Computed values

At the DFT-r2SCAN level, LaRhSi (space group P4/nmm, #129) shows a plasma energy of 1.01 eV, a vF,rms of 2.27 ×10⁵ m/s, a ρ0 × λ of 118 ×10⁻¹⁶ Ω m², a lowest plasma frequency ωp of 0.82 eV, a maximum Drude plasma frequency of 1.09 eV and a best-axis ρλ of 111 ×10⁻¹⁶ Ω m².